r²SCAN gives ZrNb4 in C2/m a volume per atom of 19 Å³ per atom.
r²SCAN predicts that Sr5Bi2OSe in P4/mmm has a volume per atom of 32 Å³ per atom.